Compound	System	Functional	Remark	Result
4H-SiC	Cr on the Si site, in its lowest form at each charge	r²SCAN	not checked against measurements	relaxation volume for q = -1, E_F at the VBM 4.8 Å^3; charge-state -1 relaxation volume, Fermi level pinned to the conduction band edge 4.4 Å^3; change in formation energy per unit tensile biaxial strain in the (001) plane for charge state -1 with the Fermi level at the valence band maximum -128 meV/%; dE_f/dε for uniaxial stress ∥ [100] (ε > 0 in tension, q = -1, E_F = E_VBM, min. over orientations) -79 meV/%; maximum strain derivative of the defect formation energy over orientations, uniaxial tension along [100], charge state -1, Fermi level at the VBM -37 meV/%
m-HfO2	pair made of H at an interstitial site and Ti on the Hf site, in its lowest form at each charge	r²SCAN	not checked against measurements	relaxation volume for q = +1, E_F at the VBM -3.1 Å^3; charge-state +1 relaxation volume, Fermi level pinned to the conduction band edge -2.3 Å^3; change in formation energy per unit tensile biaxial strain in the (001) plane for charge state +1 with the Fermi level at the valence band maximum 81 meV/%; dE^f/dε under [100] uniaxial tension, charge state +1, E_F = E_V 43 meV/%